Crystal, Case, Functional, Remark, "Ti 2p3/2 core ionization energy (vacuum-level reference, calibrated using one measured peak) [eV]"
"chlorinated rutile TiO2(110), with 2.6 terminal Cl and 2.6 bridging Cl per nm²", surface Ti atom (bonded to 5 O; 2.7 Å below the surface's top heavy atom; one of 3 alike), r²SCAN ΔSCF on r²SCAN+rVV10 geometries, "its lab check passed, but had no case like this; its calibration, in a metal, may not carry over; less sure for a transition metal in a compound", 464.13